Simulation summary

Ti2ClF7 (space group #15); DFT (r2SCAN); mass density 2.20 g cm⁻³; decomposition energy (negative if stable) 18 meV atom⁻¹; cohesive energy per atom 5.07 eV atom⁻¹
Pt2MnAl (space group #139); DFT (r2SCAN); mass density 13.51 g cm⁻³; decomposition energy (negative if stable) 28 meV atom⁻¹; cohesive energy per atom 5.45 eV atom⁻¹; D(E_F) 0.26 per eV per atom
Li2Sr2Mg2SiTe3 (space group #164); DFT (r2SCAN); mass density 3.82 g cm⁻³; decomposition energy (negative if stable) 26 meV atom⁻¹; cohesive energy per atom 3.37 eV atom⁻¹
Li2Ba3H4OCl2 (space group #139); DFT (r2SCAN); mass density 4.00 g cm⁻³; decomposition energy (negative if stable) 58 meV atom⁻¹; cohesive energy per atom 3.53 eV atom⁻¹